{"compound": "unfunctionalized a-HfO2", "system": "reaction Hf(NMe2)4 → Hf(NMe2)3* + NMe2* (dissociative adsorption), periodic cell with a 1.19 nm² cross section", "method": "r2SCAN+rVV10", "remark": "this method missed its lab check on barriers; a higher saddle may lie on the way; one patch of a glass that a learned potential made; the saddle covers only a later part of the step; the saddle covers only part of the step; the saddle may be that of another motion", "activation barrier for the reverse reaction [eV]": 0.11}
{"compound": "Si3N4(0001) (β phase) covered by NH2 at 6.0 per nm² and NH at 6.0 per nm²", "system": "etch step (*N)2(*NH)SiF + HF(g) + NH3(g) → (*N)(*NH)SiF2 + *NH + NH3(g) (HF breaking the Si-N back bond (to *N), with NH3 as the proton's relay), lateral cell area of 1.50 nm²", "method": "RPBE//r2SCAN+rVV10", "remark": "r2SCAN+rVV10 missed its lab check on barriers; a higher saddle may lie on the way; the saddle covers only a later part of the step; the saddle covers only part of the step", "energy barrier of the back reaction from the adsorbed products [eV]": 0.07}
{"compound": "dimer-reconstructed Si(100)-(2×1) surface with each dimer atom capped by one Cl", "system": "etch step (*Ge)2(*SiCl)SiCl + Cl(g) → (*Ge)(*SiCl)SiCl2 + *Ge• (Cl• breaking the Si-Ge back bond, from the Si side; Ge in place of two of the site's Si neighbours), lateral cell area of 1.18 nm²", "method": "HSE06-D3(BJ)//r2SCAN+rVV10", "remark": "this method missed its lab check on barriers; its electronic state is in doubt; semilocal DFT tends to lower or remove radicals' barriers; the saddle covers only part of the step; the saddle may be that of another motion", "activation energy of the reverse reaction [eV]": 1.32}